DFT results

ZnScGaSe2STe (space group P1) | HISS (remark: doubtful: it includes the strain energy of another functional's geometry) | energy of mixing from ZnScGaSe3Te and ZnScGaS3Te in the P1 structure 3.591 meV/atom